DFT results

compound  system  method  remark  result
methylated amorphous SiO2 (a model of SiOCH), with 2.8 Si-CH3 and 1.4 OH per nm²  reaction OH* + CF3C2H4SH → C3H4F3S* + H2O, 1.45 nm² cell, gas at 10 Pa  transition-state theory on HSE06-D3(BJ)//r2SCAN+rVV10  not checked against measurements; one patch of a glass that a learned potential made; the slab may have a lower form  Arrhenius activation energy for desorption of the gaseous product at 250 °C 0.22 eV; 250 °C desorption rate constant of the gaseous product, as log10(k/s⁻¹) 12.3
amorphous HfO2 surface with an OH density of 6.7 nm⁻²  reaction O-H* + Si(nPr)(OMe)3 → O-Si(nPr)(OMe)2* + MeOH (Si(nPr)(OMe)3 = trimethoxy(propyl)silane), 1.19 nm² slab cell, gas phase at 10 Pa  transition-state theory on ωB97M-V//r2SCAN+rVV10  not checked against measurements; one patch of a glass that a learned potential made; other bonds change too  Arrhenius activation energy for desorption of the gaseous product at 250 °C 0.73 eV; 250 °C desorption rate constant of the gaseous product, as log10(k/s⁻¹) 10.4
a-Si3N4 with 4.3 NH2/nm² and 4.3 NH/nm²  reaction NH2* + OctSH → C8H17S* + NH3 (OctSH = 1-octanethiol), 2.33 nm² slab cell, gas phase at 10 Pa  transition-state theory on HSE06-D3(BJ)//r2SCAN+rVV10  not checked against measurements; its edge-sharing tetrahedra may be unusually reactive; one patch of a glass that a learned potential made; the slab has a lower form  Arrhenius activation energy for desorption of the gaseous product at 250 °C 0.43 eV; 250 °C desorption rate constant of the gaseous product, as log10(k/s⁻¹) 10.6
amorphous Al2O3 surface with an OH density of 7.2 nm⁻²  reaction OH* + Hthd → thd* + H2O (Hthd = 2,2,6,6-tetramethyl-3,5-heptanedione (enol)), 2.22 nm² slab cell, gas phase at 10 Pa  transition-state theory on ωB97M-V//r2SCAN+rVV10  not checked against measurements; one patch of a glass that a learned potential made; the slab has a lower form  Arrhenius activation energy for desorption of the gaseous product at 250 °C 0.69 eV; 250 °C desorption rate constant of the gaseous product, as log10(k/s⁻¹) 10.2
Cu2O(100) model of the Cu native oxide, with 5.6 bridging OH sites per nm²  reaction Mo(CO)6 → Mo(CO)5* + CO, 1.43 nm² slab cell, gas phase at 10 Pa  transition-state theory on r2SCAN+rVV10  not checked against measurements  Arrhenius activation energy for desorption of the gaseous product at 250 °C 0.44 eV; log10 of the pre-exponential factor for product desorption in s⁻¹ at 250 °C 16.4; 250 °C desorption rate constant of the gaseous product, as log10(k/s⁻¹) 12.2